First-principles data

gas-phase reaction CHCOH → CHCO + H / r2SCAN+rVV10//PBE0-D3(BJ) / reaction enthalpy at 298 K: 257.9 kJ/mol
gas-phase reaction Ti(N(CH3)2)2Cl2 → Ti(CH3NCH2)(N(CH3)2)Cl2 + H / PBE0-D3(BJ) (remark: not checked against measurements) / reaction enthalpy at 298 K: 322.8 kJ/mol / reaction entropy at 298 K and 1 bar: 116 J/(mol K)
the gas-phase reaction cyclo[CH(CH3)CH2CH2CH2CH2] → cyclo[C(CH3)CH2CH2CH2CH2] + H / r2SCAN+rVV10//PBE0-D3(BJ) (remark: not checked against measurements) / reaction enthalpy at 298 K: 365.9 kJ/mol
gas-phase reaction Si(OMe)3(O2CH) → SiH(OMe)3 + CO2 / ωB97M-V//PBE0-D3(BJ) (remark: not checked against measurements) / reaction enthalpy at 298 K: 88.1 kJ/mol / Gibbs energy of reaction at 298 K and 1 bar: 44 kJ/mol / Gibbs energy of reaction at 500 K and 1 bar: 13 kJ/mol / Gibbs energy of reaction at 700 K and 1 bar: -18 kJ/mol
gas-phase reaction Ta((CH3)3CN)(N(CH3)2)3 → Ta(N(CH3)2)3 + (CH3)3CN / optB88-vdW//PBE0-D3(BJ) (remark: not checked against measurements; a species has a lower, rearranged form) / reaction enthalpy at 298 K: 586.4 kJ/mol
gas-phase reaction SeHF → Se + HF / CCSD(T)//PBE0-D3(BJ) (remark: not checked against measurements) / reaction enthalpy at 298 K: 58.4 kJ/mol
gas-phase reaction RuO4 + Si(OH)2(OSiH3)2 → RuO3(OSi(OH)(OSiH3)2)(OH), second reactant: a molecular model of a geminal silanol; surface modeled: silica / ωB97M-V//ωB97X-D3(BJ) (remark: not checked against measurements; a species has a lower, rearranged form) / reaction enthalpy at 298 K: 102.0 kJ/mol / Gibbs energy of reaction at 100 °C and 1 bar: 165.6 kJ/mol / Gibbs energy of reaction at 200 °C and 1 bar: 183.6 kJ/mol / Gibbs energy of reaction at 300 °C and 1 bar: 201.5 kJ/mol / Gibbs energy of reaction at 400 °C and 1 bar: 219.5 kJ/mol
gas-phase reaction CoI2 + H2 → CoHI + HI / r2SCAN-D4//PBE0-D3(BJ) (remark: not checked against measurements; spin-orbit coupling is treated only roughly) / reaction enthalpy at 298 K: 183.9 kJ/mol
gas-phase reaction SiI3OCH3 → SiIOCH3 + I2 / r2SCAN+rVV10//PBE0-D3(BJ) (remark: not checked against measurements) / reaction enthalpy at 298 K: 288.9 kJ/mol
vapor-phase conversion of B(CH$_3$)$_3$ and AlH$_3$ into BH(CH$_3$)$_2$ and AlH$_2$(CH$_3$) by exchange of ligands / r2SCAN-D4//ωB97X-D3(BJ) (remark: not checked against measurements) / reaction enthalpy at 298 K: 6.9 kJ/mol
homogeneous gas-phase protolytic reaction between MoO$_2$Br$_2$ and H$_2$O$_2$ producing MoO$_2$(OOH)Br and HBr / ωB97M-V//ωB97X-D3(BJ) (remark: this method missed its lab check on transition metals' reaction enthalpies) / reaction enthalpy at 298 K: 15.0 kJ/mol / Gibbs energy of reaction at 100 °C and 1 bar: 19.9 kJ/mol / Gibbs energy of reaction at 200 °C and 1 bar: 21.0 kJ/mol / Gibbs energy of reaction at 300 °C and 1 bar: 21.9 kJ/mol / Gibbs energy of reaction at 400 °C and 1 bar: 22.7 kJ/mol
gas-phase reaction Al(N(CH3)2)F2 → AlF2 + N(CH3)2 / CCSD(T)//PBE0-D3(BJ) (remark: not checked against measurements) / reaction enthalpy at 298 K: 394.7 kJ/mol